Calculated properties

orthorhombic NiTaTi₂ (Ama2) was studied in SevenNet-0 (machine-learned potential), where its volume equals 15.5 Å^3/atom. tetragonal Ge₂Sn₂STe₃ (P4/mmm) was studied in DFT-r2SCAN, where its ρ equals 5.966 g/cm^3, its mean nearest-neighbour (NN) spacing equals 2.953 Å, its unit cell dimension a equals 4.272 Å, its unit-cell edge length c equals 12.16 Å and its average Ge-site bond length (6 nearest neighbors) equals 3.031 Å. Within PET-OMAD-S (machine-learned potential), hexagonal NbTaC₂ (P-6m2) is found to have a bulk elastic modulus of 300 GPa. rhombohedral Cr₄V₃ (R-3) was studied in MACE-MPA-0 (machine-learned potential), where its volume equals 12.4 Å^3/atom. Within TASK, tetragonal Pd₂Ti (I4/mmm) (uniaxial strain ∥ [100]: -3%) is found to have a density of states N(E) averaged over approximately EF ± 0.2 eV of 0.481 states/eV per atom and a mean Fermi speed of 4.181 10⁵ m/s. hexagonal HfPo (P6₃/mmc) was studied in DFT-PBEsol, where its formation energy from the elements equals -0.04 eV/atom. Within PET-OMat-S (machine-learned potential), W2PtCo2Si4 (P3m1) is found to have a polycrystalline shear modulus in the Voigt-Reuss-Hill approximation of 35.13 GPa, an aggregate Young's modulus Y (VRH) of 99.03 GPa, an elastic stiffness coefficient c11 of 229.0 GPa, an elastic stiffness coefficient c12 of 138.2 GPa, an elastic stiffness coefficient c13 of 169.6 GPa and an elastic stiffness coefficient c33 of 241.6 GPa. Within rMGGAC, cubic WSi (P2₁3) (uniaxial strain ∥ [111]: +3%) is found to have a density of states N(E) averaged over approximately EF ± 0.2 eV of 0.544 states/eV per atom.